Relaxed structures from a DFT study of an adlayer of NH3 on Al-terminated D023-ZrAl3(110)

They can include metastable forms and reference structures, such as a clean host or a free molecule. Learned potentials proposed many of the starting structures, and made any amorphous part.

A slab (Al66H27N9Zr18), relaxed in rev-vdW-DF2 with the first 48 atoms held:
120
Lattice="12.1265 0 0 -0.2084 12.1247 0 0 0 25" pbc="T T F"
Al 6.063 0 6
Al 0.993 1.01 6
Al 8.05 2.021 6
Al 2.979 3.031 6
Al 10.036 4.042 6
Al 4.966 5.052 6
Al -0.104 6.062 6
Al 6.952 7.073 6
Al 1.882 8.083 6
Al 8.938 9.094 6
Al 3.869 10.104 6
Al 10.925 11.114 6
Al 3.529 0.505 7.417
Zr 10.662 1.439 7.417
Zr 5.437 2.602 7.417
Al 0.444 3.537 7.417
Al 7.502 4.546 7.417
Zr 2.508 5.481 7.417
Zr 9.41 6.644 7.417
Al 4.416 7.579 7.417
Al 11.474 8.588 7.417
Zr 6.481 9.523 7.417
Zr 1.256 10.685 7.417
Al 8.389 11.62 7.417
Al 6.063 0 8.834
Al 0.993 1.01 8.834
Al 8.05 2.021 8.834
Al 2.979 3.031 8.834
Al 10.036 4.042 8.834
Al 4.966 5.052 8.834
Al -0.104 6.062 8.834
Al 6.952 7.073 8.834
Al 1.882 8.083 8.834
Al 8.938 9.094 8.834
Al 3.869 10.104 8.834
Al 10.925 11.114 8.834
Zr 3.451 0.581 10.25
Al 10.584 1.516 10.25
Al 5.515 2.525 10.25
Zr 0.522 3.46 10.25
Zr 7.423 4.623 10.25
Al 2.43 5.558 10.25
Al 9.488 6.567 10.25
Zr 4.495 7.502 10.25
Zr 11.396 8.665 10.25
Al 6.403 9.599 10.25
Al 1.334 10.608 10.25
Zr 8.467 11.543 10.25
Al 6.063 0 11.597
Al 8.05 2.022 11.567
Al 10.036 4.042 11.597
Al -0.104 6.062 11.566
Al 1.883 8.083 11.597
Al 3.869 10.104 11.569
Al 1 1.016 11.686
Al 2.974 3.025 11.688
Al 4.973 5.058 11.69
Al 6.946 7.066 11.689
Al 8.945 9.098 11.685
Al 10.919 11.109 11.685
Zr 10.657 1.45 13.041
Zr 5.442 2.593 13.044
Zr 2.504 5.49 13.045
Zr 9.417 6.633 13.044
Zr 6.478 9.533 13.041
Zr 1.262 10.674 13.04
Al 3.466 0.572 13.391
Al 0.512 3.463 13.395
Al 7.436 4.618 13.396
Al 4.483 7.508 13.393
Al 11.409 8.659 13.393
Al 8.455 11.55 13.391
Al 8.05 2.023 14.19
Al -0.103 6.061 14.188
Al 3.87 10.103 14.192
Al 10.04 4.034 14.325
Al 1.881 8.091 14.326
Al 5.858 12.117 14.326
Al 0.995 0.977 14.527
Al 2.981 3.056 14.537
Al 4.965 5.025 14.541
Al 6.954 7.104 14.538
Al 8.941 9.067 14.527
Al 10.924 11.144 14.524
N 6.008 0.087 16.431
N 9.983 4.126 16.43
N 1.942 7.992 16.43
H 10.647 0.548 16.55
N 1.572 0.466 16.571
H 2.59 0.62 16.638
H 1.352 3.335 16.627
N 2.364 3.528 16.577
H 5.431 3.522 16.599
N 5.552 4.548 16.585
H 2.458 4.557 16.584
H 6.567 4.715 16.65
H 5.347 7.473 16.638
N 6.365 7.625 16.577
H 9.437 7.571 16.578
H 6.497 8.649 16.561
N 9.542 8.599 16.572
H 10.555 8.782 16.626
H 9.311 11.474 16.62
H 1.235 11.566 16.554
N 10.326 11.646 16.566
H 5.324 0.814 16.691
H 9.296 4.85 16.692
H 2.623 7.26 16.686
H 6.918 0.376 16.821
H 10.891 4.418 16.819
H 1.032 7.707 16.821
H 9.704 3.232 16.859
H 2.232 8.881 16.863
H 5.516 11.32 16.862
H 1.129 0.844 17.423
H 2.812 3.148 17.425
H 5.102 4.945 17.424
H 6.803 7.244 17.43
H 9.094 8.984 17.418
H 10.767 11.274 17.421
